crystal, symmetry, case, method, remark, result
WO₃, #14, point defect Ir_W, hybrid DFT (HSE06), "spin-orbit coupling matters here, and is left out; less sure for a partly filled d or f shell; the host's gap is unsure", acceptor level (0/-1) above E_v 1.52 eV; acceptor level (0/-1) below E_c 1.65 eV; transition level (-1/-3) above E_v 2.23 eV; transition level (-1/-3) below E_c 0.94 eV
"GaAlAs₂:C (P-4m2, [C] = 6.8×10²⁰ cm⁻³, 6.25% of Al sites)", -, "ordered alloy, periodic array of neutral dopants, at the undoped r2SCAN lattice, no spin-orbit coupling", TASK on r2SCAN geometries, not checked against measurements, proportion of the CBM wavefunction residing on C 2.0 %; CBM spin splitting (minority − majority) 0.036 eV
intergranular magnesium diffusion along the Σ3(112)[1-10] symmetrical tilt boundary in fcc copper, -, -, DFT (r2SCAN), this method missed its lab check, energy penalty for substitutional occupancy by Mg relative to its most stable state there 0.00 eV; energy of the Mg–vacancy pair on the Cu lattice sites above the Mg ground-state configuration there 0.58 eV; energy difference between the Mg interstitial or interstitialcy and the most stable state of Mg there 1.07 eV
non-crystalline Si₃N₄ with 4.3 F and 4.3 NH terminations per nm², -, "Cl atom (bonded to Hf; one of 4 alike) of intact adsorbed HfCl4, coverage 0.86 per nm²", r2SCAN+rVV10, "one small patch, and a learned potential made the glass; the surface is metastable, as it has a lower form", r(Cl-Hf) 2.35 Å; vertical position with respect to the top non-H surface atom prior to adsorption 1.7 Å
bare (010) facet of β-phase Ga₂O₃, -, "gain peak (mostly the antisymmetric C-H stretch of CH3 bonded to Si) in the infrared difference spectrum (after less before, reacting groups only, field normal to the surface, 20 cm-1 line width) of the step SiMe3(NMe2) → SiMe3* + NMe2*, 1.4 nm² cell", r2SCAN+rVV10, not checked against measurements; the product may have lower forms, "increase in I_IR per cell, reported as one line of the same peak amplitude 19 km/mol"
Si_Ir in a-Ir₄₅Ta₅₅, -, mean over sites, PBEsol on r2SCAN geometries, not checked against measurements; a learned potential made the glass; only 2 sites gave a value, substitution energy relative to bulk Si and bulk Ir 0.02 eV
HfO₂, #29, "point defect C_O, on the O site with 4 Hf neighbours at a mean 2.18 Å, net spin 0 μB at charge +6 and 1 μB at charge +5, in a metastable form at charge +6", DD-r2SCAN, it has rearranged away from the named sites; one charge is never the lowest (negative U); an unsure charge correction; a lower structure may be missing; such values missed their lab check, emission FWHM at 0 K for electron capture in charge state +6 0.54 eV
α-cristobalite SiO2(101) with 4.9 single silanols per nm², -, "etch step (*NH)(*O)2SiF + H2O(g) → (*O)2SiF(OH)···*NH2 (H2O adding across the Si-N back bond; NH in place of one of the site's O neighbours), 1.63 nm² cell", transition-state theory on r2SCAN+rVV10, this method missed its lab check on barriers, log10 of the rate per empty site in s⁻¹ for gas-phase reactant at 1 Torr crossing the barrier at 25 °C -12.0; log10 of the rate per empty site in s⁻¹ for gas-phase reactant at 1 Torr crossing the barrier at 250 °C -6.2; log10 of the rate per empty site in s⁻¹ for gas-phase reactant at 1 Torr crossing the barrier at 600 °C -2.9; log10 of the first-order rate constant in s⁻¹ for reaction of the adsorbed reactant at 25 °C -12.0; log10 of the first-order rate constant in s⁻¹ for reaction of the adsorbed reactant at 250 °C -1.8; log10 of the first-order rate constant in s⁻¹ for reaction of the adsorbed reactant at 600 °C 3.6
wurtzite AlN, -, "Sc_Al–Zr_Al pair, in its lowest form at each charge", DD-r2SCAN, not checked against measurements, "P_min (q = 0), lowest principal value of the elastic dipole tensor P_ij (P > 0 for expansion) 20.6 eV; P_2 (q = 0), elastic dipole tensor eigenvalue with P_1 ≤ P_2 ≤ P_3 (positive for expansion) 23.7 eV; highest principal component of the elastic dipole tensor, P_max (charge state 0, positive for expansion of the host) 27.9 eV"
TiSi, #62, "vacancy-mediated migration of yttrium, on Ti's site, paired with a vacancy of Ti, axes b < c < a", DFT (r2SCAN), this method missed its lab check, diffusion activation energy at constant vacancy concentration 3.22 eV
rutile MgF₂, -, point defect Mn_Mg, DD-RSH-CAM, this method missed its lab check on levels, 0–0 transition energy for electron capture starting from charge state +1 8.12 eV; Franck–Condon relaxation energy on electron trapping by the +1 charge state 2.77 eV; mean phonon energy of the q → q − 1 electron-capture transition with q = +1 71 meV; lower limit on the Huang–Rhys factor for electron capture by a center of charge +1 39.2; classical barrier for nonradiative electron capture in the +1 charge state 2.58 eV; PL peak position for radiative electron capture by the +1 charge state 5.35 eV
As-vacancy defect near the interface between HfO₂ and GaAs(110), -, "7.1 Å into the GaAs from interface 1, the upper (110) face of GaAs against HfO2, at a site bonded to 4 Ga", TASK, one site in one model; one charge is only metastable; the same calculation in HSE06 missed its lab check, +3/+2 trap level above the GaAs valence band edge -0.09 eV; +3/+1 trap level above the GaAs valence band edge -0.40 eV; +2/+1 trap level above the GaAs valence band edge -0.71 eV